Simulation summary

## CuAl (I41/amd, No. 141)
r2SCAN results
plasma energy: 7.94 eV
rms Fermi velocity ⟨v_F²⟩^(1/2): 9.71 ×10⁵ m/s
ρλ: 8.13 ×10⁻¹⁶ Ω m²
lowest Drude plasma frequency: 7.44 eV
Drude plasma energy (maximum over directions): 8.17 eV
ρ × λ (best axis): 7.70 ×10⁻¹⁶ Ω m²